Calculated properties

crystal, case, theory, remark, average reaction energy from zero to this coverage [eV]
"Br-adsorbed Si(111) (θ = 15.6 Br/nm², clean starting surface: 2×2 with adatoms and rest atoms)", "reaction HBr(g) → Br(surface) + 1/2 H2(g), 1.53 nm² slab cell", r2SCAN+rVV10, "this method missed its lab check on metals; a rebuilt layer, which a real surface needn't reach", -1.06
initially clean (100) surface of ZrN after 7.2 N per nm² have each been replaced by 3 F, "reaction N(surface) + 3/2 F2(g) → 3 F(surface) + 1/2 N2(g), 0.84 nm² slab cell", RPBE//r2SCAN+rVV10, "not checked against measurements; a rebuilt layer, which a real surface needn't reach", -10.34